We ran r2SCAN on Cs4Sb3As2P (Cm) (remark: doubtful: it includes the strain energy of another functional's geometry) and found that its mixing enthalpy with respect to Cm Cs4Sb3P3 and Cm Cs4Sb3As3 is 1.200 meV atom⁻¹.